Calculated properties

Si(100)-(2×1) with the dangling bond of every dimer atom saturated by one F, Si atom (in H8NSi3; bonded to 2 H and N, and to F of the surface) of reacted trisilylamine (split into FH8NSi3 (with F from the slab, with no bond to the surface) and H (on Si)), areal coverage of 0.85 per square nanometer by PBEsol ΔSCF on r2SCAN+rVV10 geometries (remark: not checked against measurements; other products may be lower) -> ΔBE(Si 2p3/2) vs. Si bonded to 3 H and N in SiH3(NSi2H6)(g) 0.42 eV
oxygen-vacancy–nitrogen complex near the interface of an amorphous Al2O3 film on amorphous InGaZnO4, 0.2 Å into the a-InGaZnO4 from interface 1 by HISS (remark: one site in one model; a lower structure may be missing; the defect moves or rebonds away from this site; includes a wider rearrangement of the stack; its depth differs with its charge; not checked against measurements) -> energy change on passivation, atoms exchanged with N2 molecules, Fermi level at midgap of amorphous InGaZnO4 (negative if exothermic) -0.77 eV, reaction energy of passivation by NH3 with release of 3/2 H2, Fermi level at midgap of amorphous InGaZnO4 (negative = exothermic) 0.45 eV
MgCp2 adsorbed on bare RuAl(110), coverage 1.00 per nm², intact by vdW-DF2 (remark: the same calculation in r2SCAN+rVV10 missed its lab check; partly dissociated, with a bond stretched by over 18%; at best metastable, as a reacted form is lower in r2SCAN+rVV10) -> adsorption energy E_ads (negative = exothermic) -1.03 eV
a-InGaZnO (In:Ga:Zn = 3:1:1), In atom (with a share of the trapped electrons; neighbours O at 2.09, 2.15 and 2.17 Å; nearest metal Zn at 2.60 Å; 4.52 Å from the defect) at interstitial H (charge -1; as a hydroxyl; nearest metals Zn at 2.4 Å, In at 2.6 Å, Ga at 2.6 Å, In at 2.7 Å and In at 2.9 Å) by LAK ΔSCF on r2SCAN geometries (remark: not checked against measurements; a learned potential made the glass; metals trap two of the electrons, and in HSE06 such forms are almost never as stable as charge +1; includes a lasting rearrangement of the glass; without the cell's charged background, about 0.2 eV higher per unit of positive charge) -> E_B(In 3d) − ⟨E_B(In 3d, defect-free film)⟩ -0.31 eV
hexagonal lanthana (#164), N_O-N_O pair, charge +2, spin 1, on the O site with 6 La at a mean 2.73 Å and the O site with 4 La at a mean 2.39 Å, about Cs symmetry, nucleus: La with 5 O at 2.28 to 2.66 Å and 2 N at 2.47 to 3.04 Å, 3.04 Å from the atom with the most spin, mean of 2 alike by r2SCAN on HSE06 geometries -> Voronoi spin population of the atom 0.053 electrons
In-Ga-O in the amorphous phase (In:Ga at. ratio 3:1), H atom (neighbours Ga at 1.73 Å (which has 4 O), In at 2.25 Å (5 O); nearest O at 2.45 and 2.58 Å) at interstitial H (charge -1; as H on metal; nearest metals Ga at 1.7 Å, In at 2.3 Å, Ga at 2.9 Å, Ga at 3.2 Å and In at 3.3 Å) by HSE06 on r2SCAN geometries (remark: such values missed their lab check, which had only other elements; a learned potential made the glass; usually not the lowest form at this charge) -> C_Q (e²qQ/h) of ²H 0.055 MHz, EFG tensor asymmetry 0.09
wurtzite AlN (P63mc), Li on Al's site next to Sc on Al's site, charge +1, spin 3/2, about Cs symmetry, nucleus: Sc with 4 N at 2.03 to 2.08 Å, part of the defect, 3.02 Å from the atom with the most spin by PBEsol on HSE06 geometries (remark: not checked against measurements) -> nuclear quadrupole coupling constant of ⁴⁵Sc -8.66 MHz
V_O–F complex near the a-HfO2/1L-WS2 interface, 1.1 Å into the a-HfO2 from interface 1 by HSE06+D3(BJ) (remark: one site in one model; not checked against measurements) -> energy gain on capture of a free F atom (positive if bound) without change of the charge state +1 7.14 eV
alpha-aluminum oxide (#167), Pt_Al center, charge -1, spin 1, about C3 symmetry, nucleus: Pt with 6 O at 2.09 to 2.22 Å, part of the defect and with the most spin by r2SCAN on HSE06 geometries (remark: transition-metal guests' couplings missed their lab check; much of the isotropic part may be the PAW potential's error; the orbital term is left out, and may be large; in a test radical the isotropic part was over 25% off the all-electron value) -> isotropic hyperfine interaction a_iso with platinum-195 -1204 MHz
cubic Y2O3 (Ia-3), N on O's site next to Si on Y's site, charge +4, C1 symmetry, atom: the defect's Si, with 3 O and 1 N as neighbours by DFT-r2SCAN -> on-site IFC along the stiffest principal axis (rest of the lattice fixed) 50.2 eV/Å², intermediate principal value of the onsite force-constant tensor Φ_ii (all other atoms clamped) 40.8 eV/Å², minimum principal value of the onsite force-constant tensor Φ_ii (all other atoms clamped) 35.4 eV/Å²
Ca-Sn codoped zincblende AlN with 12.5% and 12.5% of the cations replaced, respectively, stress-free, Al36Ca6Sn6N48 SQS supercell, one configuration by DFT-PBEsol (remark: not checked against measurements) -> a-axis lattice constant 4.546 Å
monoclinic gallium(III) oxide, Ge_Ga-C_O pair, charge 0, spin 1/2, on the Ga site with 4 O at a mean 1.84 Å and the O site with 3 Ga at a mean 1.87 Å, about C1 symmetry, nucleus: Ga with 3 O at 1.85 to 1.90 Å and 1 C at 1.89 Å, 1.89 Å from the atom with the most spin by r2SCAN on HSE06 geometries (remark: the isotropic part lacks core polarization; in a test radical the isotropic part was over 25% off the all-electron value) -> isotropic hf interaction constant a of ⁶⁹Ga -181 MHz, axial hyperfine coupling constant b of ⁶⁹Ga (with A∥ = a + 2b) 5.74 MHz
the reaction MoCl4* → MoCl3* + Cl* on Si-terminated Mo3Si(110) precovered with 3.7 N(CH3)2 per nm², 1.35 nm² cell by RPBE//rev-vdW-DF2 (remark: the layer rearranges into a higher form than its reference, and a lower one may exist; the search may have missed a lower arrangement of the layer) -> forward activation barrier from the adsorbed reactant 0.75 eV, apparent activation energy relative to the gas-phase reactant 0.59 eV, change in transition-state energy from the clean surface, with both energies relative to the gas 1.85 eV
the reaction Rh(C2H4)2(acac)* → Rh(CH3C(O)CHC(CH2)O)(C2H4)2* + H* on Rh(211) precovered with 4.5 Si per nm², 1.78 nm² cell, acac: acetylacetonate by harmonic transition-state theory on rev-vdW-DF2 (remark: this method missed its lab check on clean surfaces' barriers; may be too fast, as any rise to the separated fragments isn't counted) -> log10 of the rate constant of the forward reaction in s⁻¹ at 200 °C 8.1, log10 of the rate constant of the forward reaction in s⁻¹ at 300 °C 9.0, log10 of the rate constant of the forward reaction in s⁻¹ at 400 °C 9.6, log10 of the probability of reaction per surface impingement from the gas at 300 °C 0.0
Ga-Zn-O in the amorphous phase (Ga:Zn at. ratio 1:2), O atom (bonded to 1 Ga and 3 Zn; 3.43 Å from the defect) at an O vacancy with one H 2.4 Å away (charge -1; as H on metal; the missing O was bonded to 1 Ga and 3 Zn; the metals nearest to the vacant site are Zn at 1.6 Å, Ga at 1.8 Å, Zn at 2.0 Å, Zn at 2.5 Å and Zn at 3.5 Å) by DFT-r2SCAN (remark: not checked against measurements; a learned potential made the glass; metals trap two of the electrons, and in HSE06 such forms are almost never as stable as charge +1; without the cell's charged background, about 0.2 eV higher per unit of positive charge; with the core hole its sign may differ) -> initial-state O 1s binding energy relative to the average for oxygen in the defect-free film -0.04 eV, initial-state oxygen 1s core-electron binding energy minus that of the same atom without the defect -0.14 eV
monoclinic hafnia (#14), Cu_i center, net charge +1 e by r2SCAN + T-matrix (remark: not checked against measurements; the defect's scattering is probably a little low; a charged defect's resonance can depend on the cell's size; the host's anharmonic force constants fit less well than usual) -> lowest frequency of resonant phonon scattering, identified from phase shifts, sharp or broad 1.5 THz
Cu2O (Pn-3m), Pb on Cu's site, with the pure elements as reservoirs by DFT-HSE06 (remark: not checked against measurements) -> formation energy (E_F = E_g/2) 1.39 eV, thermodynamically stable charge state at E_F = E_VBM + E_g/2 1 e, formation energy in the +1 charge state with the Fermi level at the valence band maximum 0.37 eV, formation energy in the 0 charge state with the Fermi level at the valence band maximum 1.72 eV
HI adsorbed on the Al-terminated (001) face of θ-CuAl2 after hydrogen preadsorption to 19.2 atoms per nm², A = 1.46 nm² by optB88-vdW//rev-vdW-DF2 (remark: the same calculation in rev-vdW-DF2 missed its lab check on clean surfaces; the surface itself rearranges) -> E_ads (negative if bound) -0.27 eV
NH2/NH-terminated β-Si3N4(0001) (6.0 and 6.0 nm⁻², respectively), etch step (*N)SiF3 + CF4(g) → *N(CF3) + SiF4(g) (CF4 breaking the last Si-N back bond; once the site has reacted with 2 HF; the site also has a dative bond), cell area 1.50 nm² by ωB97M-V//r2SCAN+rVV10 (remark: not checked against measurements; the reference surface relaxed to a lower form) -> E_ads of the reactant prior to reaction (more negative = stronger binding) -0.20 eV, reaction energy from the separated reactants to the separated products -0.27 eV
reaction Ru(CH2CHCHCH2)(PhEt)* → Ru(PhEt)* + CH2CHCHCH2* on Ru(0001) precovered with 7.5 CO per nm², 1.59 nm² cell, PhEt: ethylbenzene by r2SCAN+rVV10//rev-vdW-DF2 (remark: the same calculation in rev-vdW-DF2 missed its lab check on clean surfaces' barriers; an adsorbate's ring lies on the surface, and has nearly left its metal; an adsorbed state may be short-lived; a lower path may have been missed; only an estimate, as no saddle converged) -> forward activation barrier from the adsorbed reactant 2.33 eV
tetragonal iridium oxide (#136), N bound to the O vacancy by PBEsol on rescaled r2SCAN geometries (remark: not checked against measurements) -> log₁₀(N_vac/N_host) for a trapped N fraction of 0.5 at T = 100 °C -73.5, log₁₀(N_vac/N_host) for a trapped N fraction of 0.5 at T = 400 °C -40.7, log₁₀(N_vac/N_host) for a trapped N fraction of 0.5 at T = 800 °C -25.5
HfZrO4 (Pc), W on Hf's site next to interstitial O, polar orthorhombic phase, Hf and Zr in alternate (001) planes, charge 0, at a 3-fold site of O, C1 symmetry by HSE06 at r2SCAN's lattice -> d(O–W) at the defect 1.812 Å
tetragonal rutile tin dioxide, H_i-Ga_Sn pair, charge +1, spin 1/2, about C1 symmetry, nucleus: Ga with 6 O at 1.88 to 2.25 Å, part of the defect, 2.25 Å from the atom with the most spin by r2SCAN on HSE06 geometries (remark: the isotropic part lacks core polarization; in a test radical the isotropic part was over 25% off the all-electron value) -> isotropic hf interaction constant a of ⁶⁹Ga -23.2 MHz, axial hyperfine coupling constant b of ⁶⁹Ga (with A∥ = a + 2b) 0.41 MHz
In-Ga-O in the amorphous phase (In:Ga at. ratio 1:2), Ga atom (bonded to 4 O at 1.77 to 1.94 Å), melt-quench model no. 4, without defects by HSE06 on r2SCAN geometries (remark: such values missed their lab check; a learned potential made the glass) -> ⁷¹Ga quadrupolar coupling constant C_Q 23.4 MHz